{"formula": "non-crystalline InGaZnO4", "case": "Ga atom (with a share of the trapped electrons; neighbours O at 1.87, 1.88 and 1.93 Å; nearest metal In at 2.95 Å; 3.69 Å from the defect) at interstitial H (charge -1; as a hydroxyl; nearest metals Ga at 2.2 Å, Ga at 2.5 Å, Ga at 2.7 Å, Zn at 2.8 Å and In at 3.0 Å)", "xc": "r²SCAN", "remark": "such values missed their lab check; a learned potential made the glass; metals trap two of the electrons, and in HSE06 such forms are almost never as stable as charge +1; includes a lasting rearrangement of the glass", "⁷¹Ga quadrupole coupling constant (C_Q) [MHz]": 14.3, "asymmetry parameter of the nuclear quadrupole interaction": 0.33}